wet-etch step in which aqueous HF2⁻ breaks the Sc-N bond of the ScN cluster model ScF2(H2O)-NHSc(OH)2(H2O), 3 further explicit waters, etchant at 1 mol/L, a path on which the metal first binds the new group; ωB97M-V/SMD//B3LYP-D4 (remark: this method missed its lab check; includes the metal's uptake of water; the metal may hold too few waters; forms with a further bridge, which can be much lower, were left out); complexation free energy at 25 °C (reactant complex minus separated reactants): -87.3 kJ/mol; relative Gibbs energy of TS1 (Sc-F formation, 25 °C, separated reactants taken as zero): -64.5 kJ/mol; Gibbs free energy of the first intermediate (bond intact, new non-water ligand on the metal) relative to the separated reactants at 25 °C: -125.1 kJ/mol; G(TS2) − ΣG(isolated reactants) for the Sc–F bond-forming step at 25 °C: -97.4 kJ/mol; Gibbs free energy of the second intermediate (bond intact, new non-water ligand on the metal) relative to the separated reactants at 25 °C: -146.0 kJ/mol; G_rel of the 3rd TS (Sc–N bond scission with H transfer, T = 25 °C, zero at isolated reactants): -98.6 kJ/mol
aqueous cleavage of the Ti-N bond of Ti(OH)3-NHTi(OH)3 (a cluster model of the oxidised surface of a nitride of Ti) by oxalic acid, 3 further explicit waters, etchant at 1 mol/L, a path on which the metal first binds the new group; LC-ωPBE-D3(BJ)/SMD//B3LYP-D4 (remark: this method missed its lab check; includes the metal's uptake of water; the metal may hold too few waters; forms with a further bridge, which can be much lower, were left out); complexation free energy at 25 °C (reactant complex minus separated reactants): -53.6 kJ/mol; relative Gibbs energy of TS1 (Ti-O formation, 25 °C, separated reactants taken as zero): -37.3 kJ/mol; Gibbs free energy of the first intermediate (bond intact, new non-water ligand on the metal) relative to the separated reactants at 25 °C: -61.5 kJ/mol; G(TS2) − ΣG(isolated reactants) for the Ti–O bond-forming step at 25 °C: -29.4 kJ/mol; free energy of the third transition state (Ti-N bond breaking) with respect to the isolated reactants at 25 °C: -52.5 kJ/mol
Ge–H hydrolysis of GeH3-H (aqueous, H3PO4-assisted), 3 further explicit waters, etchant at 1 mol/L, direct path with no adduct; PBE0-D3(BJ)/SMD//B3LYP-D4 (remark: this method missed its lab check); complexation free energy at 25 °C (reactant complex minus separated reactants): 29.5 kJ/mol; G(TS) − ΣG(isolated reactants) at 25 °C for Ge–O formation and Ge–H scission with transfer of 2 H: 155.1 kJ/mol; Gibbs free energy of the product complex relative to the separated reactants at 25 °C: 24.8 kJ/mol
the aqueous cleavage of the Al-O bond of AlF2(H2O)-OAl(OH)2(H2O) (a cluster model of Al2O3) by HF2⁻, 3 further explicit waters, etchant at 1 mol/L, a path on which the metal first binds the new group; PBE0-D3(BJ)/SMD//B3LYP-D4 (remark: this method missed its lab check; includes the metal's uptake of water; the metal may hold too few waters; forms with a further bridge, which can be much lower, were left out); complexation free energy at 25 °C (reactant complex minus separated reactants): -27.1 kJ/mol; relative Gibbs free energy of TS1 (Al-F bond forming and 2 H transfers, 25 °C, separated reactants set to zero): 4.6 kJ/mol